Simulation summary

[r²SCAN] La4Mg3Al (R-3m): total magnetic moment per atom = 0.00 μB per atom
[r2SCAN+rVV10] Ag₂CdSe₃SiTe (Cm): total magnetic moment per atom = 0.00 μB per atom
[r²SCAN] rutile palladium(IV) oxide: total magnetic moment per atom = 0.06 μB per atom
[r²SCAN] Al₄CoFe (P4/mmm): total magnetic moment per atom = 0.00 μB per atom
[r²SCAN] CoTcTi₂ (Fm-3m): total magnetic moment per atom = 0.00 μB per atom
[r2SCAN+rVV10] InLiMg (P6₃/mmc): total magnetic moment per atom = 0.00 μB per atom
[r²SCAN] Sc4AsSe3 (I4/mmm): total magnetic moment per atom = 0.00 μB per atom
[r²SCAN] BrO₄Y₃ (Cmcm): total magnetic moment per atom = 0.00 μB per atom
[r²SCAN] Li₃S₄V (P-43m): total magnetic moment per atom = 0.00 μB per atom
[r²SCAN] CrW₇ (R-3m): total magnetic moment per atom = 0.00 μB per atom
[r2SCAN+rVV10] BaTe₈Zr₄ (P-3m1): total magnetic moment per atom = 0.00 μB per atom
[r²SCAN] Cd₆InSr₂ (Cmcm): total magnetic moment per atom = 0.00 μB per atom
[r2SCAN+rVV10] GaSb₃SnZn (I-42d): total magnetic moment per atom = 0.00 μB per atom
[r²SCAN] Cu₁₃Pd₃ (P4/mmm): total magnetic moment per atom = 0.00 μB per atom
[HSE] O₇SnV₂ (Pa-3): total magnetic moment per atom = 0.00 μB per atom
[r²SCAN] AuBe₂ (Fd-3m): total magnetic moment per atom = 0.00 μB per atom
[HSE] stannite BeCu₂S₄Sn: total magnetic moment per atom = 0.00 μB per atom
[r²SCAN] C₄NiS₈Ta₈ (P-3m1): total magnetic moment per atom = 0.00 μB per atom
[optB86b-vdW] Sn4SbTe3 (I4/mmm): total magnetic moment per atom = 0.00 μB per atom
[r2SCAN+rVV10] Mg₂O₈Si₃ (C2/m): total magnetic moment per atom = 0.00 μB per atom
[r²SCAN] Co₂FeTb₂ (Immm) (remark: 4f moments left out): total magnetic moment per atom = 0.00 μB per atom
[r²SCAN] C₃OZr₄ (C2/m): total magnetic moment per atom = 0.00 μB per atom
[r²SCAN] Sc8As4S3 (R-3m): total magnetic moment per atom = 0.00 μB per atom
[r²SCAN] Pb (Fm-3m): total magnetic moment per atom = 0.00 μB per atom